## near-interface N dangling bond with three Ga back bonds for SiO$_{2}$ on polar-oriented Al$_{0.25}$Ga$_{0.75}$N, 1.1 Å from the SiO$_{2}$/N-face Al$_{0.25}$Ga$_{0.75}$N(000$\bar{1}$) interface (interface 2), on the Al$_{0.25}$Ga$_{0.75}$N side
DFT-r2SCAN results
remark: one site in one model; the same calculation in HSE06 failed its lab check on Si and SiC
trap energy E$_{T}$ − E$_{V}$ for the 0/-1 transition, with respect to the Al$_{0.25}$Ga$_{0.75}$N valence band: 1.49 eV

## near-interface Al dangling bond with three N back bonds for Si$_{3}$N$_{4}$ on polar-oriented Al$_{0.25}$Ga$_{0.75}$N, 0.7 Å into Al$_{0.25}$Ga$_{0.75}$N from its metal-face (0001) plane, which forms interface 1 with Si$_{3}$N$_{4}$
HISS results
remark: one site in one model; the same calculation in HSE06 failed its lab check on Si and SiC
trap energy E$_{T}$ − E$_{V}$ for the +1/0 transition, with respect to the Al$_{0.25}$Ga$_{0.75}$N valence band: 3.70 eV

## Ga dangling bond (backed by three N) with Si in place of the Ga near the interface of Al2O3 on Al0.25Ga0.75N(0001), 0.8 Å from the Al$_{2}$O$_{3}$/Ga-face Al$_{0.25}$Ga$_{0.75}$N(0001) interface (interface 1), on the Al$_{0.25}$Ga$_{0.75}$N side
DFT-HSE06 results
remark: one site in one model; the defect moves or rebonds away from this site; its depth differs with its charge; this method missed its lab check
trap energy E$_{T}$ − E$_{V}$ for the +2/+1 transition, with respect to the Al$_{0.25}$Ga$_{0.75}$N valence band: 2.35 eV